Compound & Symmetry & Method & Static k value \\
\hline
NaOCN & No. 160 & r2SCAN meta-GGA & 4 \\
LiBeN & No. 129 & r2SCAN meta-GGA & 21 \\
CsClF$_{4}$ & No. 140 & HSE06 hybrid DFT & 8 \\
Ho2MgTiO6 & P21/m & r2SCAN meta-GGA & 31 \\
Mg(ClO2)2 & C2/c & r2SCAN+rVV10 & 5 \\
Li$_{7}$TaO$_{6}$ & No. 146 & r2SCAN meta-GGA & 12 \\
monoclinic Rb$_{2}$MoO$_{4}$ & - & r2SCAN meta-GGA & 6 \\
Zr$_{2}$Te$_{4}$O$_{11}$Br$_{2}$ & No. 2 & r2SCAN+rVV10 & 17 \\